Formula	Symmetry	Functional	Remark	Theoretical band gap Eg [eV]
Sm-Ga compound Sm9Ga4	I4/m	r²SCAN	4f levels left out	0.00